Compound  Theory  Remark  E_seg relative to the most stable bulk Rh site (negative = bound) [eV]
niobium diffusion along the Σ11 (113)[1-10] symmetric tilt grain boundary in face-centered cubic rhodium  DFT (r2SCAN)  this method missed its lab check  -0.05